Calculated properties

ScGe$_{2}$SbSe$_{5}$ (space group Cm) / DFT (PBEsol) / transverse speed of sound in a polycrystal: 2.139 km/s / elastic Debye temperature: 245.3 K
NaZnCdGaO$_{4}$ (space group I-4) / MACE-MPA-0 (machine-learned potential) / transverse speed of sound in a polycrystal: 2.513 km/s / elastic Debye temperature: 349.1 K
BaSr$_{3}$Pt$_{2}$I$_{2}$ (space group Pm) / PET-MAD-S 1.6 (machine-learned potential) / transverse speed of sound in a polycrystal: 1.497 km/s / elastic Debye temperature: 154.4 K
InAlB$_{2}$P$_{4}$ (space group Pm) / DFT (PBEsol) / transverse speed of sound in a polycrystal: 4.004 km/s / elastic Debye temperature: 517.0 K